First-principles data

hexagonal SiC (P6_3mc, no. 186) (4H, compression ∥ [10-10], uniaxial stress condition) was studied in DFT-r2SCAN, where its distance between the Si-C neighbours that the load stretches most (at 0% compressive strain) equals 1.882 Å, its distance between the Si-C neighbours that the load stretches most (at 0.8% compressive strain) equals 1.880 Å, its distance between the Si-C neighbours that the load stretches most (at 2% compressive strain) equals 1.876 Å, its distance between the Si-C neighbours that the load stretches most (at 4% compressive strain) equals 1.871 Å, its distance between the Si-C neighbours that the load stretches most (at 6% compressive strain) equals 1.865 Å and its distance between the Si-C neighbours that the load stretches most (at 8% compressive strain) equals 1.863 Å.